Simulation summary

(11-20) Ni1 Se2 Zn1 surface (space group #166), thickness t = 7.2 Å by r2SCAN → mean density of states in a window of roughly ±0.2 eV centred on EF 0.725 states/eV per atom
(100) diplatinum silicide surface (space group #139), thickness t = 7.9 Å by PBE (remark: doubtful) → mean density of states in a window of roughly ±0.2 eV centred on EF 0.549 states/eV per atom
ordered W0.75Mo0.25Se2 (space group #44), vanadium replacing tungsten (site 2 of 2), on 1 of 6 sublattice sites by PBE (remark: doubtful: the moment doesn't fit the electron count, so bands are partly filled on this k-mesh) → net spin magnetization integrated over the cell 0.652 μB, maximum spin magnetic moment on a single atom 0.508 μB
velikite (Cu2HgSnS4), neutral antisite sulfur on the tin sublattice (SSn), 32-atom supercell, elemental reference states by PBE+D3(BJ) (remark: doubtful: it includes the strain energy of another functional's geometry) → formation energy 2.67 eV
cupric oxide (space group #131) by PBE → mean density of states in a window of roughly ±0.2 eV centred on EF 0.554 states/eV per atom, average vF 2.984 10⁵ m/s
Ir1 Si2 Ti1 (space group #26) by LDA → mean density of states in a window of roughly ±0.2 eV centred on EF 0.616 states/eV per atom
HgCdS2 (space group P63mc), (10-10) surface, 7.2 Å film by PBEsol → ionization energy 5.68 eV
CsCl-type NiGa, lithium replacing nickel (LiNi), on 1 of 16 sublattice sites by r2SCAN → mean density of states in a window of roughly ±0.4 eV centred on EF 0.414 states/eV per atom